matlockite-type SrFCl, (001)-plane biaxial strain: -1.2% by revPBE → directionally averaged hole effective mass (harmonic mean) 1.522 m0
MgCdSn2O6 (Cm, No. 8), -3% strain along [100], no Poisson relaxation by GGA-PBE (remark: doubtful) → directionally averaged hole effective mass (harmonic mean) 5.374 m0
KLiTe (P4/nmm, No. 129), (001)-plane biaxial strain: +3% by WC (remark: doubtful) → directionally averaged hole effective mass (harmonic mean) 0.631 m0
WMoS3Se, nanosheet by GFN1-xTB (tight binding) (remark: doubtful) → directionally averaged hole effective mass (harmonic mean) 1.488 m0